| Crystal | Symmetry | System | Functional | Remark | Result | experiment |
|---|---|---|---|---|---|---|
| Mg2Y | P6/mmm | - | r2SCAN | - | near-Fermi-level density of states (DOS, window half-width ≈ 0.2 eV) 0.871 states/eV per atom; average v_F 4.226 10⁵ m/s; Drude plasma energy ħω_p averaged over directions 4.583 eV; free-carrier plasma energy in the ab plane 4.003 eV; c-axis Drude plasma frequency 5.565 eV; orientation-averaged ρλ product 13.18 10⁻¹⁶ Ω m² | - |
| AlSc2Zr | P4/mmm | using the MgSc2Zr cell parameters | SOGGA | - | near-Fermi-level density of states (DOS, window half-width ≈ 0.2 eV) 1.038 states/eV per atom; average v_F 2.391 10⁵ m/s | - |
| CuGa2La | R-3m | using the LaAuGa2 cell parameters | HSE06 | - | near-Fermi-level density of states (DOS, window half-width ≈ 0.2 eV) 0.378 states/eV per atom; average v_F 6.429 10⁵ m/s | - |
| TaRhNi4 | F-43m | +0.75% biaxial strain in the (001) plane | r2SCAN+rVV10 | - | near-Fermi-level density of states (DOS, window half-width ≈ 0.2 eV) 1.030 states/eV per atom; elastic strain energy 1.930 meV per atom; mean in-plane normal stress in the tension-positive convention 3.339 GPa | - |
| COZr2 | R-3m | +1% strain along [0001], no Poisson relaxation | r2SCAN | - | near-Fermi-level density of states (DOS, window half-width ≈ 0.2 eV) 0.286 states/eV per atom; average v_F 6.594 10⁵ m/s; Drude plasma energy ħω_p averaged over directions 5.742 eV; free-carrier plasma energy in the ab plane 6.607 eV; c-axis Drude plasma frequency 3.405 eV; orientation-averaged ρλ product 12.55 10⁻¹⁶ Ω m² | - |
| Co3LaPd2 | Cmmm | - | r2SCAN | - | near-Fermi-level density of states (DOS, window half-width ≈ 0.2 eV) 0.856 states/eV per atom; near-E_F spin polarization -67.74 %; maximum local spin moment 1.889 μ_B | - |
| GaAl3PN3 | Pm | - | PBEsol | - | near-Fermi-level density of states (DOS, window half-width ≈ 0.2 eV) 0.068 states/eV per atom; modulus of rigidity (Hill average) 83.66 GPa; Hill-averaged Young's modulus 212.2 GPa; Poisson's ratio (Hill) 0.268; Vickers hardness H_V from an empirical formula 12.63 GPa; longitudinal wave velocity of the polycrystalline aggregate 8.457 km/s | - |
| InRu3Y4 | P4/mmm | using the Sc4Ru3In cell parameters | HSE12s | - | near-Fermi-level density of states (DOS, window half-width ≈ 0.2 eV) 0.381 states/eV per atom | - |
| GeV6W | Pm-3 | - | HSE06 | - | near-Fermi-level density of states (DOS, window half-width ≈ 0.2 eV) 0.492 states/eV per atom; modulus of rigidity (Hill average) 89.70 GPa; Hill-averaged Young's modulus 236.6 GPa; second-order elastic constant C11 339.2 GPa; second-order elastic constant C12 156.9 GPa; second-order elastic constant C44 88.75 GPa | - |
| L12 FePd3 | Pm-3m | +4.5% biaxial strain in the (110) plane | LDA | - | near-Fermi-level density of states (DOS, window half-width ≈ 0.2 eV) 1.128 states/eV per atom; average v_F 2.620 10⁵ m/s; near-E_F spin polarization -54.15 %; maximum local spin moment 3.167 μ_B; elastic strain energy 58.53 meV per atom; mean in-plane normal stress in the tension-positive convention 14.65 GPa | unstrained FePd3 (Cu3Au (L1_2) type, ordered, Pm-3m): ordered moment 3 μB (for Fe, extrapolated to 0 K, neutron diffraction and magnetization) |
| F6RhSr | R-3 | - | AM05 | - | near-Fermi-level density of states (DOS, window half-width ≈ 0.2 eV) 0.954 states/eV per atom; near-E_F spin polarization -98.05 %; maximum local spin moment 0.692 μ_B | - |
| Al2AsGaIn2N4 | Imm2 | - | LDA | - | near-Fermi-level density of states (DOS, window half-width ≈ 0.2 eV) 0.049 states/eV per atom | - |
| SiTiZr | I4/mmm | +2.4% biaxial (001) strain at constant perpendicular cell length | r2SCAN | - | near-Fermi-level density of states (DOS, window half-width ≈ 0.2 eV) 1.012 states/eV per atom; elastic strain energy 18.85 meV per atom; mean in-plane normal stress in the tension-positive convention 6.698 GPa | - |
| Al2SeY2 | R-3m | - | r2SCAN | - | near-Fermi-level density of states (DOS, window half-width ≈ 0.2 eV) 0.327 states/eV per atom; Drude plasma energy ħω_p averaged over directions 2.986 eV; free-carrier plasma energy in the ab plane 2.988 eV; c-axis Drude plasma frequency 2.981 eV; orientation-averaged ρλ product 28.20 10⁻¹⁶ Ω m²; in-plane ρ_0 × λ (⊥ c) 27.91 10⁻¹⁶ Ω m² | - |
| BaBi2In4 | C2/m | - | PBEsol | - | near-Fermi-level density of states (DOS, window half-width ≈ 0.2 eV) 0.491 states/eV per atom; modulus of rigidity (Hill average) 14.44 GPa; Hill-averaged Young's modulus 37.21 GPa; Poisson's ratio (Hill) 0.288; longitudinal wave velocity of the polycrystalline aggregate 2.464 km/s; isotropic aggregate V_S 1.343 km/s | - |
| ZrAl3-type Pd3In | I4/mmm | +2% uniaxial strain along [001] | LDA | - | near-Fermi-level density of states (DOS, window half-width ≈ 0.2 eV) 0.429 states/eV per atom | - |
| AlGaNbTi | Pmmm | biaxially strained by -1% in the (100) plane | optB86b-vdW | - | near-Fermi-level density of states (DOS, window half-width ≈ 0.2 eV) 0.575 states/eV per atom; average v_F 4.674 10⁵ m/s; elastic strain energy 1.052 meV per atom; mean in-plane normal stress in the tension-positive convention -1.068 GPa | - |
| Rh2GaB2 | I4/mmm | - | WC | - | near-Fermi-level density of states (DOS, window half-width ≈ 0.2 eV) 0.337 states/eV per atom | - |
| Mg5GaSn | P4/mmm | - | r2SCAN+SOC | - | near-Fermi-level density of states (DOS, window half-width ≈ 0.2 eV) 0.267 states/eV per atom | - |
| ordered HgS0.75Se0.25 | I4/mmm | - | HSE06 | - | near-Fermi-level density of states (DOS, window half-width ≈ 0.2 eV) 0.347 states/eV per atom | - |
| Al2Pd3Sc | P4/mmm | - | BEEF-vdW | - | near-Fermi-level density of states (DOS, window half-width ≈ 0.2 eV) 0.497 states/eV per atom | - |
| CaRu2GeAs | I4mm | - | r2SCAN | - | near-Fermi-level density of states (DOS, window half-width ≈ 0.2 eV) 0.512 states/eV per atom; Drude plasma energy ħω_p averaged over directions 3.727 eV; free-carrier plasma energy in the ab plane 3.492 eV; c-axis Drude plasma frequency 4.158 eV; orientation-averaged ρλ product 15.91 10⁻¹⁶ Ω m²; in-plane ρ_0 × λ (⊥ c) 18.75 10⁻¹⁶ Ω m² | - |
| InNTi2 | R3m | - | PBEsol+SOC | - | near-Fermi-level density of states (DOS, window half-width ≈ 0.2 eV) 0.587 states/eV per atom; average v_F 2.564 10⁵ m/s | - |
| HfOZr | P3m1 | - | HSE06 | - | near-Fermi-level density of states (DOS, window half-width ≈ 0.2 eV) 0.209 states/eV per atom; average v_F 7.193 10⁵ m/s | - |
| Ir5Re | Cmmm | - | r2SCAN | - | near-Fermi-level density of states (DOS, window half-width ≈ 0.2 eV) 0.740 states/eV per atom | - |
| FeGe3Rh4 | P4/mmm | - | rev-vdW-DF2 | - | near-Fermi-level density of states (DOS, window half-width ≈ 0.2 eV) 0.914 states/eV per atom; near-E_F spin polarization -38.57 %; maximum local spin moment 2.950 μ_B | - |
| Ni3Sb | P63/mmc | - | HSE06 | - | near-Fermi-level density of states (DOS, window half-width ≈ 0.2 eV) 0.481 states/eV per atom | - |
| NiRhY | Imma | - | AM05 | - | near-Fermi-level density of states (DOS, window half-width ≈ 0.2 eV) 0.906 states/eV per atom | - |
| InNi2Sc | Fm-3m | - | HISS | - | near-Fermi-level density of states (DOS, window half-width ≈ 0.2 eV) 0.407 states/eV per atom; average v_F 7.529 10⁵ m/s | - |
| Au2ZnSnSeTe3 | Cm | - | SCAN | - | near-Fermi-level density of states (DOS, window half-width ≈ 0.2 eV) 0.162 states/eV per atom | - |
| AgCu8 | I4/mmm | biaxially strained by +2.4% in the (001) plane | optB88-vdW | doubtful: the k-mesh, or the interpolation on it, may be too coarse | near-Fermi-level density of states (DOS, window half-width ≈ 0.2 eV) 0.287 states/eV per atom | - |
| NbIrAgPt | Pmmm | on the lattice of NbIrRhPt | PBEsol+SOC | - | near-Fermi-level density of states (DOS, window half-width ≈ 0.2 eV) 1.077 states/eV per atom; average v_F 2.752 10⁵ m/s | - |